{"compound": "FeB4O7", "space_group": "P2_1/m, #11", "method": "r²SCAN+U", "iron electric field gradient (V_zz) [×10²¹ V/m²]": 23.0, "EFG asymmetry (Fe)": 0.05}
{"compound": "La2ZnIn", "space_group": "P4/mmm", "method": "r²SCAN", "lanthanum electric field gradient (V_zz) [×10²¹ V/m²]": 2.04, "EFG asymmetry (La)": 0.00, "size of the La NMR quadrupolar coupling C_Q [MHz]": 10.2, "maximum lanthanum nuclear quadrupole resonance (NQR) frequency [MHz]": 2.18, "zinc electric field gradient (V_zz) [×10²¹ V/m²]": 2.01, "EFG asymmetry (Zn)": 0.00}
{"compound": "ScTi2V", "space_group": "P4/mmm, #123", "method": "r²SCAN", "scandium electric field gradient (V_zz) [×10²¹ V/m²]": -2.79, "EFG asymmetry (Sc)": 0.00, "size of the Sc NMR quadrupolar coupling C_Q [MHz]": 14.8, "maximum scandium nuclear quadrupole resonance (NQR) frequency [MHz]": 3.18, "titanium electric field gradient (V_zz) [×10²¹ V/m²]": 0.13, "EFG asymmetry (Ti)": 0.00}
{"compound": "BiSnSbO6", "space_group": "P-31c, #163", "method": "r²SCAN", "bismuth electric field gradient (V_zz) [×10²¹ V/m²]": -6.47, "EFG asymmetry (Bi)": 0.00, "size of the Bi NMR quadrupolar coupling C_Q [MHz]": 66.0, "maximum bismuth nuclear quadrupole resonance (NQR) frequency [MHz]": 11.0, "tin electric field gradient (V_zz) [×10²¹ V/m²]": 6.70, "EFG asymmetry (Sn)": 0.00}
{"compound": "Zr4InBi2", "space_group": "I-42d, #122", "method": "r²SCAN", "zirconium electric field gradient (V_zz) [×10²¹ V/m²]": 3.07, "EFG asymmetry (Zr)": 0.83, "size of the Zr NMR quadrupolar coupling C_Q [MHz]": 13.1, "maximum zirconium nuclear quadrupole resonance (NQR) frequency [MHz]": 3.56, "indium electric field gradient (V_zz) [×10²¹ V/m²]": 0.16, "EFG asymmetry (In)": 0.00}
{"compound": "Mg8AuZn2", "space_group": "Immm, #71", "method": "r²SCAN", "zinc electric field gradient (V_zz) [×10²¹ V/m²]": 1.12, "EFG asymmetry (Zn)": 0.82, "size of the Zn NMR quadrupolar coupling C_Q [MHz]": 3.32, "maximum zinc nuclear quadrupole resonance (NQR) frequency [MHz]": 0.904}
{"compound": "PdGa2I8", "space_group": "C2/m, #12", "method": "r²SCAN+rVV10", "gallium electric field gradient (V_zz) [×10²¹ V/m²]": 6.14, "EFG asymmetry (Ga)": 0.77, "size of the Ga NMR quadrupolar coupling C_Q [MHz]": 25.4, "maximum gallium nuclear quadrupole resonance (NQR) frequency [MHz]": 13.9}
{"compound": "ZrTi2Ru3", "space_group": "P4/mmm, #123", "method": "r²SCAN", "titanium electric field gradient (V_zz) [×10²¹ V/m²]": -0.41, "EFG asymmetry (Ti)": 0.00, "size of the Ti NMR quadrupolar coupling C_Q [MHz]": 2.44, "maximum titanium nuclear quadrupole resonance (NQR) frequency [MHz]": 0.522}
{"compound": "PdPtSb4", "space_group": "P21/c", "method": "r²SCAN", "palladium electric field gradient (V_zz) [×10²¹ V/m²]": -2.62, "EFG asymmetry (Pd)": 0.24, "size of the Pd NMR quadrupolar coupling C_Q [MHz]": 41.8, "maximum palladium nuclear quadrupole resonance (NQR) frequency [MHz]": 12.4}
{"compound": "Ba2CuO4", "space_group": "I4/mmm, #139", "method": "r²SCAN", "barium electric field gradient (V_zz) [×10²¹ V/m²]": 2.87, "EFG asymmetry (Ba)": 0.00, "size of the Ba NMR quadrupolar coupling C_Q [MHz]": 16.4, "maximum barium nuclear quadrupole resonance (NQR) frequency [MHz]": 8.18, "copper electric field gradient (V_zz) [×10²¹ V/m²]": 1.98, "EFG asymmetry (Cu)": 0.00}
{"compound": "UHSeS", "space_group": "R3m", "method": "r²SCAN+rVV10", "hydrogen electric field gradient (V_zz) [×10²¹ V/m²]": -0.62, "EFG asymmetry (H)": 0.00, "size of the H NMR quadrupolar coupling C_Q [MHz]": 0.043, "maximum hydrogen nuclear quadrupole resonance (NQR) frequency [MHz]": 0.032, "selenium electric field gradient (V_zz) [×10²¹ V/m²]": 2.01, "EFG asymmetry (Se)": 0.00}
{"compound": "La2NI2F", "space_group": "Ibam, #72", "method": "r²SCAN+rVV10", "fluorine electric field gradient (V_zz) [×10²¹ V/m²]": -0.87, "EFG asymmetry (F)": 0.35}
{"compound": "Sr2CaGaO", "space_group": "P4/mmm, #123", "method": "r²SCAN+rVV10", "oxygen electric field gradient (V_zz) [×10²¹ V/m²]": -1.13, "EFG asymmetry (O)": 0.00, "size of the O NMR quadrupolar coupling C_Q [MHz]": 0.698, "maximum oxygen nuclear quadrupole resonance (NQR) frequency [MHz]": 0.209}
{"compound": "BaCaMg2Si2", "space_group": "P-3m1, #164", "method": "r²SCAN", "silicon electric field gradient (V_zz) [×10²¹ V/m²]": 0.52, "EFG asymmetry (Si)": 0.00}
{"compound": "CuCdF4", "space_group": "I4/mcm, #140", "method": "r²SCAN+U", "fluorine electric field gradient (V_zz) [×10²¹ V/m²]": 7.31, "EFG asymmetry (F)": 0.92}
{"compound": "Mn3Fe", "space_group": "Cmcm, #63", "method": "r²SCAN", "iron electric field gradient (V_zz) [×10²¹ V/m²]": 2.58, "EFG asymmetry (Fe)": 0.82}
{"compound": "CoPd3Zn4", "space_group": "P4/mmm, #123", "method": "r²SCAN", "cobalt electric field gradient (V_zz) [×10²¹ V/m²]": -0.76, "EFG asymmetry (Co)": 0.00, "size of the Co NMR quadrupolar coupling C_Q [MHz]": 7.71, "maximum cobalt nuclear quadrupole resonance (NQR) frequency [MHz]": 1.65}
{"compound": "Er2RuIn", "space_group": "P4/mmm, #123", "method": "r²SCAN", "ruthenium electric field gradient (V_zz) [×10²¹ V/m²]": 5.47, "EFG asymmetry (Ru)": 0.00, "size of the Ru NMR quadrupolar coupling C_Q [MHz]": 60.8, "maximum ruthenium nuclear quadrupole resonance (NQR) frequency [MHz]": 18.3, "indium electric field gradient (V_zz) [×10²¹ V/m²]": -2.55, "EFG asymmetry (In)": 0.00}
{"compound": "VSiTe", "space_group": "P4/nmm, #129", "method": "r²SCAN+rVV10", "tellurium electric field gradient (V_zz) [×10²¹ V/m²]": -7.54, "EFG asymmetry (Te)": 0.13}
{"compound": "Pd2ZnAl6", "space_group": "C2/m, #12", "method": "r²SCAN", "palladium electric field gradient (V_zz) [×10²¹ V/m²]": 0.97, "EFG asymmetry (Pd)": 0.34, "size of the Pd NMR quadrupolar coupling C_Q [MHz]": 15.5, "maximum palladium nuclear quadrupole resonance (NQR) frequency [MHz]": 4.54, "zinc electric field gradient (V_zz) [×10²¹ V/m²]": 1.67, "EFG asymmetry (Zn)": 0.77}
{"compound": "PrCo4B4", "space_group": "P42/n", "method": "r²SCAN", "cobalt electric field gradient (V_zz) [×10²¹ V/m²]": -2.24, "EFG asymmetry (Co)": 0.67, "size of the Co NMR quadrupolar coupling C_Q [MHz]": 22.7, "maximum cobalt nuclear quadrupole resonance (NQR) frequency [MHz]": 4.64, "boron electric field gradient (V_zz) [×10²¹ V/m²]": 1.17, "EFG asymmetry (B)": 0.55}
{"compound": "SrCa2BiN", "space_group": "P4/mmm, #123", "method": "r²SCAN+rVV10", "strontium electric field gradient (V_zz) [×10²¹ V/m²]": -17.5, "EFG asymmetry (Sr)": 0.00, "size of the Sr NMR quadrupolar coupling C_Q [MHz]": 129, "maximum strontium nuclear quadrupole resonance (NQR) frequency [MHz]": 21.5, "calcium electric field gradient (V_zz) [×10²¹ V/m²]": -9.56, "EFG asymmetry (Ca)": 0.02}
{"compound": "NiCoS4", "space_group": "P2/m, #10", "method": "r²SCAN+rVV10", "nickel electric field gradient (V_zz) [×10²¹ V/m²]": 1.50, "EFG asymmetry (Ni)": 0.29, "size of the Ni NMR quadrupolar coupling C_Q [MHz]": 5.86, "maximum nickel nuclear quadrupole resonance (NQR) frequency [MHz]": 2.97, "cobalt electric field gradient (V_zz) [×10²¹ V/m²]": 2.71, "EFG asymmetry (Co)": 0.13}
{"compound": "Li8NpTe6", "space_group": "R-3, #148", "method": "r²SCAN+rVV10", "tellurium electric field gradient (V_zz) [×10²¹ V/m²]": -2.71, "EFG asymmetry (Te)": 0.89}